Calculated properties

[HSE06] beta-silicon nitride, Au substitutional on Si, q = -3, Au displaced from the lattice site after relaxation: gold–nitrogen separation for the 4th closest N in the combined coordination environment of Au and its unrelaxed site = 2.45 angstrom, longitudinal spring constant between gold and its 4th nearest nitrogen atom among the neighbors of its relaxed and initial positions = 2.0 eV/Å²